{"compound": "Zr2HfSe3Te3", "system": "2D sheet", "method": "optB88-vdW", "work function [eV]": 5.16}
{"compound": "Ni4Pd", "system": "(110) surface slab, about 9 Å thick ({100} on the underlying cubic axes)", "method": "HISS", "remark": "doubtful: the run may have ended in a false, metastable or unconverged electronic or spin state", "work function [eV]": 4.49}
{"compound": "Al5GaAs3Sb3", "space_group": "Pmm2", "system": "substitutional Se impurity at the Sb site (Se_Sb) (site 1 of 3), 1 in 6", "method": "LDA", "remark": "doubtful: it includes the strain energy of another functional's geometry", "substitution energy [eV]": -0.24}
{"compound": "Ba2AgO2F", "space_group": "R-3m", "method": "r²SCAN", "elastic constant C44 [GPa]": 11.86, "Poisson's ratio (Hill average)": 0.382, "longitudinal speed of sound in a polycrystal [km/s]": 3.565, "transverse speed of sound in a polycrystal [km/s]": 1.560, "elastic Debye temperature [K]": 185.6}
{"compound": "Al2NP", "space_group": "R3m", "system": "(11-20) surface, 8.7 Å film", "method": "LDA", "remark": "doubtful: it includes the strain energy of another functional's geometry", "surface energy [J/m²]": 0.62}
{"compound": "pentatantalum trisilicide", "space_group": "Fmmm", "system": "substitutional Ni impurity at the Si site (Ni_Si) (9-fold site), 1 in 12", "method": "r²SCAN", "lattice constant a [Å]": 9.210, "lattice constant b [Å]": 9.208, "lattice constant c [Å]": 11.90, "mean distance from the doped site to its 9 nearest neighbours [Å]": 2.561, "change in volume per atom [%]": -0.121}
{"compound": "ordered Hf0.6Zr0.2Ti0.2Se2", "space_group": "Cm", "system": "2D sheet, 2 layers", "method": "rVV10", "cleavage energy [J/m²]": 0.41}
{"compound": "ordered CdS0.25Te0.75", "space_group": "Pmn2_1", "system": "substitutional As impurity at the Te site (As_Te) (site 2 of 2), 16.7% As", "method": "r²SCAN", "lattice constant a [Å]": 8.738, "lattice constant b [Å]": 7.826, "lattice constant c [Å]": 7.380, "mean distance from the doped site to its 4 nearest neighbours [Å]": 2.613, "change in volume per atom [%]": -3.039}